Within HSE06, Ag2MnAlS4 (C2) is found to have a net magnetic moment μ of 0.50 μB per atom.
Pt6Ir4AlCo (Amm2, No. 38) was studied in optB88-vdW (remark: not the ground state), where its net magnetic moment μ equals 0.21 μB per atom.
The (110) surface of Pd3In2Sb (Cmcm) (12.2 Å film) was studied in r2SCAN, where its surface formation energy equals 0.93 J m-2.
Within r2SCAN, a neutral oxygen monovacancy in alpha-Mn2O3 (Ia-3, No. 206) (calculated in a cell of 40 atoms) is found to have a total spin magnetic moment of the cell of 64 Bohr magnetons and a maximum spin magnetic moment on a single atom of 3.750 Bohr magnetons.
Within HSE06, YSc3In2N6 (P-3m1, No. 164) is found to have a calculated largest energy gap near the Fermi level of 1.967 eV and a calculated E_gap (HOMO-LUMO) of 1.967 eV.
gamma2-Cr5Al8 was studied in optPBE-vdW, where its DOS within ~0.4 eV of E_F equals 0.833 states/eV per atom, its spin polarization ratio near the Fermi energy equals 0.34 % and its maximum spin magnetic moment on a single atom equals 0.836 Bohr magnetons.
Within PBE0, Ge6TeSe5 (Cm, No. 8) (remark: doubtful) is found to have a calculated band gap E_g of 1.04 eV.
SrCdAsI (R-3m, No. 166) was studied in PET-OMat-S+D3(BJ) (machine-learned potential), where its bulk elastic modulus equals 24 GPa.
Within r2SCAN, Mn substituting for Al (next to 8 Al and 4 Ti) in TiAl2 (I41/amd) (1 in 16) is found to have a DOS within ~0.4 eV of E_F of 0.470 states/eV per atom, a spin polarization ratio near the Fermi energy of -6.37 %, a total spin magnetic moment of the cell of 3.027 Bohr magnetons and a maximum spin magnetic moment on a single atom of 3.477 Bohr magnetons.
Within r2SCAN, the (100) surface of NiHfAs2 (P4/nmm) (5.7 Å film) is found to have an average nearest-neighbor distance ⟨d_NN⟩ of 2.497 Å, a z_max − z_min of the slab's atomic positions of 4.416 Å and a minimum atomic pair distance r_min of 2.271 Å.
A (100) slab of PbSn4S5 (I4, No. 79) (4.6-Å-thick slab) was studied in AM05, where its ionisation energy equals 4.48 eV.
The (100) surface of Mg5LaY2 (I4/mmm) (10.6 Å film) was studied in PBEsol, where its work function equals 3.54 eV.